Calculated properties

According to PBE0-D3(BJ) on r2SCAN+rVV10 geometries, one He atom in vitreous In2O3 (deepest energy well in a single cell, centered 2.16 Å from the closest atom of the undisturbed matrix, with a closest contact of 2.27 Å between He and O) (remark: not checked against measurements; a learned potential made the glass) has a solution energy (from the free gas, negative if bound) of 0.44 eV. At the DD-PBE0 on r2SCAN geometries level, Ti_i in amorphous HfSiO4 (charge +3, Fermi level at the gap centre, ⟨lowest-energy site⟩ averaged over the simulation cells) (remark: not checked against measurements; a learned potential made the glass) shows a solution energy (against a free Ti atom) of -7.15 eV. According to DD-PBE0 on r2SCAN geometries, an interstitial Nb impurity in hydrogenated silicon carbonitride dielectric (amorphous SiCN:H, [H] = 39 at.%) (charge +3, Fermi level at the gap centre, ⟨lowest-energy site⟩ averaged over the simulation cells) (remark: not checked against measurements; the glass is a bond-switching model; the glass settled further in some cells) has a solution energy (against a free Nb atom) of -0.16 eV. According to PBEsol on r2SCAN geometries, titanium incorporated on the gold sublattice in cubic gold dialuminide (AuAl2) (Fm-3m) (remark: not checked against measurements) has a solution energy (against bulk Ti and bulk Au) of 3.60 eV. At the DFT-r2SCAN level, iridium incorporated on the tantalum sublattice in hexagonal tantalum disilicide (TaSi2) (P6222) (remark: not checked against measurements) shows a solution energy (against bulk Ir and bulk Ta) of 1.39 eV. At the r2SCAN+rVV10 on rescaled r2SCAN geometries level, sulfur at an interstitial site in orthorhombic molybdenum mononitride (MoN) (Pnma) (lowest-energy site, S referenced to gas-phase S2) (remark: not checked against measurements; the defect's cell may have distorted, which slightly raises its energy; the small cell strains the interstitial, raising its energy) shows a solution energy (without zero-point energy) of 3.37 eV and a solution energy (with zero-point energy from r2SCAN) of 3.42 eV. According to HSE06 on r2SCAN geometries, a-SiOₓ, x = 1.75, with a single Co interstitial (for q = 0, averaged over cells with only the lowest-energy site of each counted) (remark: not checked against measurements; the glass is a bond-switching model) has a solution energy (against a free Co atom) of -0.47 eV. According to optB86b-vdW on r2SCAN geometries, niobium at an interstitial site in hexagonal vanadium(III) nitride (VN) (P-6m2) (remark: not checked against measurements; it pushes an atom of V off its site) has a solution energy (against bulk Nb) of 9.62 eV. At the RPBE on rescaled r2SCAN geometries level, phosphorus trapped by the molybdenum vacancy in cubic Mo3Al (Pm-3n) (11 Mo and 1 Al neighbouring P, after migration of one Al from its own sublattice to that of Mo, energy to create the vacancy included, P supplied by P2 gas, Mo removed to a pure Mo reservoir) (remark: not checked against measurements) shows a solution energy (without zero-point energy) of 0.22 eV and a solution energy (with zero-point energy from r2SCAN) of 0.24 eV. According to RPBE on r2SCAN geometries, ruthenium incorporated on the rhodium sublattice in cubic rhodium aluminide (RhAl) (Pm-3m) (remark: not checked against measurements) has a solution energy (against bulk Ru and bulk Rh) of 0.34 eV. According to optB86b-vdW on r2SCAN geometries, gallium at an interstitial site in hexagonal pentatitanium trisilicide (Ti5Si3) (P63/mcm) (remark: not checked against measurements; it pushes an atom of Si off its site) has a solution energy (against bulk Ga) of 0.37 eV. According to DD-PBE0 on r2SCAN geometries, an added nickel atom in densified amorphous SiO2 (charge +1, Fermi level at the gap centre, ⟨lowest-energy site⟩ averaged over the simulation cells) (remark: not checked against measurements; the glass is a bond-switching model) has a solution energy (against a free Ni atom) of -2.05 eV. According to PBEsol on r2SCAN geometries, lanthanum incorporated on the silicon sublattice in hexagonal dipalladium silicide (Pd2Si) (P-62m) (lowest-energy inequivalent site) (remark: not checked against measurements) has a solution energy (against bulk La and bulk Si) of 1.28 eV. At the RPBE on rescaled r2SCAN geometries level, phosphorus trapped by the molybdenum vacancy in cubic trimolybdenum silicide (Mo3Si) (Pm-3n) (P with 6 Mo and 3 Si neighbors, including Mo vacancy formation, chemical potentials from gaseous P2 for P and the pure element for Mo) (remark: not checked against measurements) shows a solution energy (without zero-point energy) of 0.55 eV and a solution energy (with zero-point energy from r2SCAN) of 0.58 eV. At the RPBE on rescaled r2SCAN geometries level, fluorine trapped by the carbon vacancy in hexagonal molybdenum monocarbide (MoC) (P-6m2) (F coordinated by 6 Mo and 8 C, vacancy formation energy included, F from HF releasing H2, removed C referenced to elemental C) (remark: not checked against measurements) shows a solution energy (without zero-point energy) of 2.77 eV and a solution energy (with zero-point energy from r2SCAN) of 2.73 eV. According to RPBE on r2SCAN geometries, germanium incorporated on the scandium sublattice in cubic ScAl (Pm-3m) (remark: not checked against measurements) has a solution energy (against bulk Ge and bulk Sc) of 1.25 eV. According to optB86b-vdW on r2SCAN geometries, Pd on C's site in W2C (P-31m) (the lowest of the inequivalent sites) (remark: not checked against measurements) has a solution energy (against bulk Pd and diamond) of 4.81 eV. According to DFT-r2SCAN, Mg_i in amorphous La2O3 (charge +2, Fermi level at the gap centre, ⟨lowest-energy site⟩ averaged over the simulation cells) (remark: not checked against measurements; a learned potential made the glass; the glass settled further in some cells) has a solution energy (against bulk Mg) of -3.28 eV and a solution energy (against a free Mg atom) of -4.99 eV. At the DD-PBE0 on r2SCAN geometries level, an interstitial Ag atom in organosilicate glass (SiCOH) with CH3:Si = 1:1 (charge -1, Fermi level at the gap centre, ⟨lowest-energy site⟩ averaged over the simulation cells) (remark: not checked against measurements; the glass is a bond-switching model) shows a solution energy (against a free Ag atom) of 2.24 eV. At the RPBE on r2SCAN geometries level, iron incorporated on the platinum sublattice in cubic platinum dialuminide (PtAl2) (Fm-3m) (chemical potentials bounded by the elemental phases or spontaneous vacancy formation, competing compounds not considered) (remark: not checked against measurements) shows a solution energy (Pt-rich, Fe from bulk Fe) of 2.63 eV and a solution energy (Al-rich, Fe from bulk Fe) of -0.01 eV. According to HSE06 on r2SCAN geometries, an extra Co atom in amorphous SiO2 of low density (charge +1, Fermi level at mid-gap, mean over cells' lowest sites) (remark: not checked against measurements; the glass is a bond-switching model) has a solution energy (against a free Co atom) of -1.73 eV. At the PBEsol on r2SCAN geometries level, La_i in amorphous La2Si2O7 (charge +1, Fermi level at the gap centre, ⟨lowest-energy site⟩ averaged over the simulation cells) (remark: not checked against measurements; a learned potential made the glass) shows a solution energy (against bulk La) of -2.26 eV and a solution energy (against a free La atom) of -7.01 eV. According to PBEsol on r2SCAN geometries, magnesium incorporated on the silicon sublattice in orthorhombic zirconium disilicide (ZrSi2) (Cmcm) (most stable of the symmetry-inequivalent sites, chemical-potential limits from the pure elements or the onset of spontaneous vacancies, other compounds neglected) (remark: not checked against measurements) has a solution energy (Zr-rich, Mg from bulk Mg) of -0.37 eV and a solution energy (Si-rich, Mg from bulk Mg) of 0.77 eV. At the RPBE on r2SCAN geometries level, iridium incorporated on the carbon sublattice in orthorhombic molybdenum hemicarbide (Mo2C) (Pbcn) (chemical potentials bounded by the elemental phases or spontaneous vacancy formation, competing compounds not considered) (remark: not checked against measurements) shows a solution energy (Mo-rich, Ir from bulk Ir) of 4.38 eV and a solution energy (C-rich, Ir from bulk Ir) of 4.93 eV.